Computed values

According to PBEsol, Ta5 cluster on Rh(111) (energetically best mounded or standing shape) has a minimum Ta–Ta distance within the cluster of 2.64 Å, a distance to the nearest surface Rh atom of 2.47 Å, a total Bader charge of the cluster of 2.94 e, a μ_spin(cluster), Hirshfeld of 0.0 μ_B and an adhesion energy from a single-point free-cluster reference at the supported geometry (positive if bound) of 19.49 eV.